PBEsol ΔSCF on HSE06 geometries gives a Si atom (bonded to 4 O at 1.61 to 1.63 Å; 3.4 Å from the defect's centre; 1.7 Å into the amorphous SiO2 from the interface) at interstitial H (charge -1; 2.4 Å into the amorphous SiO2 from the interface) in a stack of SiO2 on Si(111) (remark: atoms' shifts narrowly missed their lab check; one small model of the interface; a bond of the stack has broken; the frozen core made Si's shifts 12% too large in test molecules; includes this model's interface dipole) a core-level Si 2p binding-energy shift (relative to the mean line inside the Si without the defect) of 2.79 eV, an initial-state part of the Si 2p shift (relative to the mean line inside the Si without the defect) of 0.93 eV and a final-state (screening) part of the Si 2p shift (relative to the mean line inside the Si without the defect) of 1.86 eV.
PBEsol on r²SCAN geometries gives the point defect Rh_{i} in hexagonal NbN (niobium mononitride) in P-6m2 (remark: not checked against measurements) a solution energy (against bulk Rh) of 10.08 eV.
HSE predicts that an unsaturated bond on a Ga atom bonded to three N atoms, close to the interface of SiO2 on GaN(1-100) (0.7 Å into the GaN from interface 2, total charge 0, reaction: Ga• + HF → Ga-F + H) (remark: one path at one site in one model; an end point may not be fully relaxed; more than one step, with one saddle converged; not checked against measurements) has a forward barrier of 1.64 eV and a reverse barrier of 0.75 eV.
RPBE on rescaled r²SCAN geometries predicts that a free-standing 2.29 nm thick (110) film of OsSi in Pm-3m (11 atomic layers) (remark: not checked against measurements) has an excess energy over the bulk crystal (0 K) of 0.113 eV/atom and an excess energy per nominal surface area (0 K) of 1.59 J/m².